Formula; Symmetry; Case; Theory; Remark; Result
BaYB12; Fm-3m; -; HISS; -; density of states within about 0.4 eV of the Fermi level 0.061 states/eV per atom
NbS; P-3m1; Zr replacing Nb (Zr_{Nb}), 1 out of 18; r²SCAN+SOC; -; density of states within about 0.4 eV of the Fermi level 0.595 states/eV per atom
Ga3Pt2Rh10La6As9; C2; middle pair; BEEF-vdW; -; density of states within about 0.4 eV of the Fermi level 0.600 states/eV per atom
MgCuP; P63/mmc; Ga substituting for Mg, 5.56% Ga; DFT (LDA); -; density of states within about 0.4 eV of the Fermi level 0.114 states/eV per atom
AgPdY2; P4/mmm; neutral interstitial C (C_{i}), 32-atom host supercell; hybrid DFT (HSE06); -; density of states within about 0.4 eV of the Fermi level 0.552 states/eV per atom
NiNbGe; I4/mmm; Sb replacing Ge (Sb_{Ge}), 1 out of 10; r²SCAN+SOC; -; density of states within about 0.4 eV of the Fermi level 0.618 states/eV per atom
ZrMnLi2Se4; P2/m; neutral Zr vacancy (V_{Zr}), 32-atom host supercell; DFT (r2SCAN); not the ground state; "density of states within about 0.4 eV of the Fermi level 0.284 states/eV per atom; spin polarisation near the Fermi level 83.97 %; net spin moment of the cell 16 μB; largest spin moment on one atom 4.108 μB"
A15 Mo3Ge; -; Cu replacing Ge (Cu_{Ge}), 1 out of 8; hybrid DFT (HSE06); -; density of states within about 0.4 eV of the Fermi level 0.391 states/eV per atom
Zn9Ru2La3; C2/m; neutral native La interstitial (La_{i}), 28-atom host supercell; DFT (r2SCAN); -; density of states within about 0.4 eV of the Fermi level 0.624 states/eV per atom
D022 Al3Ti; I4/mmm; Sb replacing Ti (Sb_{Ti}), 20% Sb doping; DFT (r2SCAN); -; density of states within about 0.4 eV of the Fermi level 0.377 states/eV per atom
GaTi8C4; I4/m; -; DFT-PBEsol; -; "density of states within about 0.4 eV of the Fermi level 0.606 states/eV per atom; shear modulus (Hill average) 69.01 GPa; Young's modulus (Hill average) 180.0 GPa; elastic constant C11 205.6 GPa; elastic constant C12 154.0 GPa; elastic constant C13 80.80 GPa"
Al3PtTi2; Cmmm; neutral Al vacancy (V_{Al}) (next to 4 Al, 4 Pt and 4 Ti), 36-atom host supercell; r²SCAN+SOC; -; density of states within about 0.4 eV of the Fermi level 0.609 states/eV per atom
Ga4N2PSb; Pmm2; neutral antisite Ga on the Sb sublattice (Ga_{Sb}), 32-atom host supercell; DFT (r2SCAN); -; density of states within about 0.4 eV of the Fermi level 0.120 states/eV per atom
Mo11W; Immm; neutral Mo vacancy (V_{Mo}) (site 1 of 5), 24-atom host supercell; DFT (r2SCAN); -; density of states within about 0.4 eV of the Fermi level 0.647 states/eV per atom
Ga5MoSc2; I4mm; Zr replacing Sc (Zr_{Sc}), 1 out of 8; DFT (LDA); -; density of states within about 0.4 eV of the Fermi level 0.439 states/eV per atom
ZnPt2CaSi; P4/nmm; neutral Zn vacancy (V_{Zn}), 30-atom host supercell; DFT (r2SCAN); -; density of states within about 0.4 eV of the Fermi level 0.426 states/eV per atom